Calculated properties

Within DD-RSH-CAM, an Au substitutional on Al (Au_Al) in YAG (yttrium aluminium garnet) (on the 24d site with 4 O neighbours at a mean 1.77 Å) is found to have a zero phonon line (electron capture at charge 0) of 4.19 eV, a relaxation energy (electron capture at charge 0) of 2.18 eV, a mean phonon energy (electron capture at charge 0) of 67 meV, a lower bound on the Huang Rhys factor (electron capture at charge 0) of 32.5, a classical barrier to nonradiative capture (electron capture at charge 0) of 0.46 eV and an emission peak if radiative (electron capture at charge 0) of 2.01 eV.